Simulation summary

We ran r2SCAN on sulvanite-type copper niobium selenide and found that its atomic volume is 22.7 Å^3/atom.
We ran PBE on rhombohedral KLiNb₂O₆ (R3) and found that its atomic volume is 15.6 Å^3/atom.
We ran PBEsol on rhombohedral GaAlN₂ (R3m) (at 3 GPa) and found that its atomic volume is 10.8 Å^3/atom.
When Hf3Au4 (R-3) is calculated with PBEsol, the atomic volume is 18.7 Å^3/atom.